Calculated properties

1. GeSi3C3Sn (P3m1): rev-vdW-DF2 length of lattice vector a 3.092 Å, cell length c 13.76 Å, ρ 4.540 g/cc, average nearest-neighbour interatomic distance 2.010 Å, min. Ge–1NN distance 2.498 Å, longest Ge bond length in the first coordination shell 2.498 Å
2. CuNiF4 (Cmmm): GGA-PBE length of lattice vector a 6.614 Å, cell length b 6.809 Å, cell length c 3.118 Å, ρ 4.688 g/cc, average nearest-neighbour interatomic distance 2.009 Å
3. BiSbSe2Te, sheet: LDA length of lattice vector a 4.107 Å, cell length b 7.129 Å, average nearest-neighbour interatomic distance 2.851 Å, thickness between the outermost atoms 7.190 Å
4. ordered Ge0.625Si0.375 (P3m1, No. 156), -0.8% uniaxial strain parallel to [11-20]: GGA-PBEsol length of lattice vector a 3.943 Å, cell length c 12.95 Å, ρ 4.284 g/cc, average nearest-neighbour interatomic distance 2.399 Å, min. Ge–1NN distance 2.405 Å, longest Ge bond length in the first coordination shell 2.472 Å
5. RuNiGeSi (P21/m, No. 11), +4.5% (010) biaxial strain: GGA-PBE length of lattice vector a 5.849 Å, cell length b 2.967 Å, cell length c 6.641 Å, ρ 7.505 g/cc, average nearest-neighbour interatomic distance 2.431 Å, min. Ge–1NN distance 2.504 Å
6. Nb3W3Zn4 (Amm2, No. 38), -2.4% (010) biaxial strain: GGA-PBE length of lattice vector a 3.349 Å, cell length b 9.774 Å, cell length c 9.357 Å, ρ 11.84 g/cc, average nearest-neighbour interatomic distance 2.478 Å, min. Nb–1NN distance 2.516 Å
7. B2NP (Cmm2, No. 35), under 1.5 GPa pressure: PBE+D3(BJ) length of lattice vector a 2.818 Å, cell length b 6.784 Å, cell length c 5.018 Å, ρ 2.306 g/cc, average nearest-neighbour interatomic distance 1.556 Å, min. P–1NN distance 1.771 Å
8. ordered Sn0.125Si0.875C (R3m, No. 160), +1% uniaxial strain parallel to [11-20]: GGA-PBE length of lattice vector a 3.159 Å, cell length c 62.17 Å, ρ 3.791 g/cc, average nearest-neighbour interatomic distance 1.904 Å, min. Sn–1NN distance 2.060 Å, longest Sn bond length in the first coordination shell 2.213 Å
9. cubic perovskite cesium tin triiodide, +2.4% uniaxial strain parallel to [111]: r²SCAN length of lattice vector a 6.258 Å, ρ 4.288 g/cc, average nearest-neighbour interatomic distance 3.378 Å, min. Cs–1NN distance 4.376 Å, longest Cs bond length in the first coordination shell 4.473 Å, ⟨ε_⊥⟩ -0.857 %; vs experimental value: unstrained CsSnI3 (α, cubic perovskite, Pm-3m): a = 6.219 Å (high-temperature phase, stable above 426 K)
10. RhPtAl2 (P4/mmm, No. 123): GGA-PBEsol length of lattice vector a 3.090 Å, cell length c 5.754 Å, ρ 10.64 g/cc, average nearest-neighbour interatomic distance 2.606 Å, min. Pt–1NN distance 2.636 Å, longest Pt bond length in the first coordination shell 3.090 Å
11. Sr2TiNbO6 (P4/mmm, No. 123), -2% (001) biaxial strain: GGA-PBE length of lattice vector a 3.926 Å, cell length c 8.101 Å, ρ 5.478 g/cc, average nearest-neighbour interatomic distance 2.127 Å, min. Ti–1NN distance 1.963 Å, longest Ti bond length in the first coordination shell 2.015 Å
12. Cs2SnPbCl3Br3 (Pm, No. 6), under 4.5 GPa pressure: GGA-PBE length of lattice vector a 7.713 Å, cell length b 5.787 Å, cell length c 7.183 Å, ρ 4.861 g/cc, average nearest-neighbour interatomic distance 2.905 Å, ΔV/V -16.78 %
13. VRuS4 (P21/c, No. 14), under 5 GPa pressure: GGA-PBE length of lattice vector a 5.700 Å, cell length b 5.683 Å, cell length c 5.686 Å, ρ 5.054 g/cc, average nearest-neighbour interatomic distance 2.251 Å, mean V-site bond distance (CN = 6) 2.419 Å
14. ordered Hg0.2Zn0.8S0.6Se0.4 (Cm, No. 8), -1% (0001) biaxial strain: GGA-PBEsol length of lattice vector a 6.714 Å, cell length b 3.876 Å, cell length c 16.53 Å, ρ 5.580 g/cc, average nearest-neighbour interatomic distance 2.364 Å, min. Zn–1NN distance 2.309 Å
15. cobalt triphosphide skutterudite: GGA-PBE length of lattice vector a 7.718 Å, ρ 4.388 g/cc, average nearest-neighbour interatomic distance 2.222 Å; vs experimental value: a = 7.707 Å (skutterudite, 298 K), density 4.41 g/cm³ (skutterudite, 298 K, X-ray density)
16. ordered Zr0.5Ti0.5Nb2N3 (C2, No. 5), under 3 GPa pressure: r²SCAN length of lattice vector a 5.473 Å, cell length b 9.179 Å, cell length c 5.364 Å, ρ 7.706 g/cc, average nearest-neighbour interatomic distance 2.151 Å, min. Ti–1NN distance 2.118 Å
17. ordered Si1.5Ge0.5C (P3m1, No. 156), under 6 GPa pressure: rev-vdW-DF2 length of lattice vector a 2.991 Å, cell length c 20.19 Å, ρ 3.840 g/cc, average nearest-neighbour interatomic distance 1.958 Å, min. C–1NN distance 1.839 Å, longest C bond length in the first coordination shell 1.902 Å
18. TaMo3S8 (P-6m2, No. 187): r²SCAN+D3(BJ) length of lattice vector a 3.209 Å, cell length c 24.58 Å, ρ 5.495 g/cc, average nearest-neighbour interatomic distance 2.417 Å, min. Ta–1NN distance 2.440 Å, longest Ta bond length in the first coordination shell 2.440 Å
19. hexagonal tungsten carbide, +1% (0001) biaxial strain: GGA-PBE length of lattice vector a 2.954 Å, cell length c 2.840 Å, ρ 15.16 g/cc, average nearest-neighbour interatomic distance 2.219 Å, min. W–1NN distance 2.219 Å, longest W bond length in the first coordination shell 2.219 Å; vs experimental value: unstrained WC (hP2, P-6m2): a = 2.91 Å; unstrained WC (simple hexagonal, P-6m2): density 15.7 g/cm³
20. Zr4Al3 (P6/mmm, No. 191), +1.2% (0001) biaxial strain: r²SCAN length of lattice vector a 5.505 Å, cell length c 5.348 Å, ρ 5.275 g/cc, average nearest-neighbour interatomic distance 2.802 Å, min. Zr–1NN distance 2.568 Å, longest Zr bond length in the first coordination shell 3.428 Å; vs experimental value: unstrained Zr4Al3 (P6/mmm): density 5.3 g/cm³ (theoretical density); unstrained Zr4Al3 (hexagonal, P6/mmm): a = 5.424, c = 5.405 Å
21. SeS (P2): PBE+D3(BJ) length of lattice vector a 4.782 Å, ρ 3.891 g/cc, average nearest-neighbour interatomic distance 2.203 Å, conventional-cell β 90.16 deg, longest S bond length in the first coordination shell 2.294 Å; vs experimental value: SeS (phase not stated): density 3.29 g/cm³
22. ZrSn3S8 (R-3m, No. 166), -1.5% (0001) biaxial strain: GGA-PBEsol length of lattice vector a 7.209 Å, cell length c 18.01 Å, ρ 4.326 g/cc, average nearest-neighbour interatomic distance 2.559 Å, min. Zr–1NN distance 2.572 Å, longest Zr bond length in the first coordination shell 2.572 Å
23. ordered MoS1.75Se0.25 (P3m1, No. 156), -1.5% (0001) biaxial strain: PBE+D3(BJ) length of lattice vector a 3.116 Å, cell length c 24.43 Å, ρ 5.554 g/cc, average nearest-neighbour interatomic distance 2.400 Å, min. S–1NN distance 2.384 Å, longest S bond length in the first coordination shell 2.392 Å
24. TaNbCN (P-6, No. 174): r²SCAN length of lattice vector a 5.271 Å, cell length c 5.900 Å, ρ 10.52 g/cc, average nearest-neighbour interatomic distance 2.108 Å